Simulation summary

Calculations on ordered HgS0.125Te0.875 (space group Pmmm) (on the lattice of Sn8STe7) with GGA-PBEsol yield an average nearest-neighbor distance ⟨dNN⟩ of 2.954 Å and a mean distance between the mercury site and the 6 closest atoms of 3.112 Å.
With GGA-PBEsol, we obtain for Li8HfO6 (space group R-3) a mh* (harmonic average over directions) of 1.225 mₑ.
When CaTiO3 (Pnma) is measured, the band gap is 3.4 eV. With HSE, we obtain for CaTiO3 (space group Amm2) a calculated band gap of 3.87 eV.
Calculations on MgCdSTe (space group P3m1) (+1% biaxial strain in the (0001) plane) with HSE yield a calculated lowest direct bandgap of 1.556 eV.
With GGA-PBE, we obtain for Zn4SSe2Te (space group Ama2) a conduction-band effective mass of 0.10 mₑ.
With LDA, we obtain for Mg4VN4 (space group P-43m) (no spin) a calculated band gap of 0.00 eV.
With GGA-PBE, we obtain for CaWO4 (space group I41/amd) a calculated band gap of 4.41 eV.
Calculations on Ga6Se5S (space group Cm) with PBE+D3(BJ) yield a V/N of 24.0 Å3/atom.